Calculated properties

CsKH2Cl4 (space group I422), in the unit cell of CsKH2Br4 by r2SCAN meta-GGA (remark: doubtful) -> hole eff. mass (directional harmonic avg.) 2.129 mₑ
BN (space group P-6m2), +1% uniaxial strain along [1-100] by HSE06 hybrid DFT (remark: doubtful) -> hole eff. mass (directional harmonic avg.) 1.262 mₑ
rhombohedral indium oxide, under +0.75% shear between [0001] and [1-100] by GLLB-SC (remark: doubtful) -> hole eff. mass (directional harmonic avg.) 1.523 mₑ
MgPb2SSe2 (space group Cmc21) by AM05 -> hole eff. mass (directional harmonic avg.) 0.208 mₑ
Ga2Se2Te (space group I41md), (001) biaxial strain, ε = -0.75% by DFT (PBEsol) -> hole eff. mass (directional harmonic avg.) 0.360 mₑ, E_strain 0.743 meV/atom, average in-plane stress (tensile positive) -0.469 GPa
Sc2Hg3Sb4 (space group P-43m), under uniaxial strain of +3.6% in the [110] direction, other dimensions fixed by vdW-DF2 (remark: doubtful: the gap is so narrow that the bands may be inverted) -> hole eff. mass (directional harmonic avg.) 0.142 mₑ
C10H9N3 (space group P-1), at 2 GPa by optB88-vdW -> hole eff. mass (directional harmonic avg.) 2.491 mₑ
AlBiO3 (space group C2/m) by DFT (PBEsol) (remark: doubtful: two programs disagree under PBEsol) -> hole eff. mass (directional harmonic avg.) 1.838 mₑ
In3AlP3As (space group P3m1), -2.25% biaxial strain in (0001), no Poisson relaxation by TASK -> hole eff. mass (directional harmonic avg.) 0.284 mₑ
C18H14O2S2 (space group P-1), at 1 GPa by rev-vdW-DF2 -> hole eff. mass (directional harmonic avg.) 1.475 mₑ
rock-salt magnesium sulfide (space group Fm-3m) by AM05 -> hole eff. mass (directional harmonic avg.) 0.489 mₑ
zirconium molybdate (ZrMo2O8) (space group P-3m1), under an applied pressure of 4.5 GPa by SCAN+rVV10 -> hole eff. mass (directional harmonic avg.) 2.320 mₑ
Mg3MoN4 (space group Pmn21), +1.5% biaxial strain in the (010) plane by DFT (PBEsol) (remark: doubtful) -> hole eff. mass (directional harmonic avg.) 1.739 mₑ
Sc3Y2Ga2N7 (space group R3m), +1.2% biaxial strain in the (0001) plane by EV93 -> hole eff. mass (directional harmonic avg.) 0.545 mₑ
Pb6S5Se (space group C2/m) by r2SCAN meta-GGA (remark: doubtful) -> hole eff. mass (directional harmonic avg.) 0.148 mₑ
BeCaTe2 (space group I-42d) by DFT (PBEsol) (remark: doubtful: it relaxed to a cell whose proportions differ from the given one's by over 8%) -> hole eff. mass (directional harmonic avg.) 0.327 mₑ
CB4Cl6O (space group R3m), under an applied pressure of 1 GPa by r2SCAN+D3(BJ) (remark: doubtful) -> hole eff. mass (directional harmonic avg.) 5.735 mₑ
Mg3Nb2Se8 (space group C2/m) by DFT (PBEsol) -> hole eff. mass (directional harmonic avg.) 0.827 mₑ
C4H8N10O8 (space group P-1), under an applied pressure of 1.5 GPa by TASK (remark: doubtful) -> hole eff. mass (directional harmonic avg.) 5.017 mₑ
Cs5AuO2Te (space group P4/mmm) by r2SCAN meta-GGA (remark: doubtful) -> hole eff. mass (directional harmonic avg.) 1.890 mₑ
C16H4F6P2S2 (space group P-1) by rVV10 -> hole eff. mass (directional harmonic avg.) 2.539 mₑ
K2SrCd2Te4 (space group C2/m), (010) biaxial strain, ε = -1.6% by DFT (PBEsol) (remark: doubtful) -> hole eff. mass (directional harmonic avg.) 0.670 mₑ
bcc argon by r2SCAN+D3(BJ) (remark: doubtful) -> hole eff. mass (directional harmonic avg.) 2.879 mₑ
C8H6Te2 (space group P21/c) by optB88-vdW (remark: doubtful) -> hole eff. mass (directional harmonic avg.) 1.595 mₑ